First-principles data

[PBEsol] In6Al2P6SbAs (space group Cm): energy of mixing from In3AlP3As and In3AlP3Sb in the Aem2 structure = 2.765 meV/atom